First-principles data

- baddeleyite-type hafnium(IV) oxide, aluminum incorporated on the hafnium sublattice next to lutetium incorporated on the hafnium sublattice, charge -1, spin 1/2, about C1 symmetry, nucleus: Lu with 7 O at 2.13 to 2.57 Å, part of the defect, 2.57 Å from the atom with the most spin: DD-PBE0 on HSE06 geometries (remark: this charge is never the stable one; the isotropic part lacks core polarization) ¹⁷⁵Lu isotropic hyperfine coupling constant A_iso 37.2 MHz, anisotropic ¹⁷⁵Lu hyperfine constant b (A∥ = a + 2b) 9.76 MHz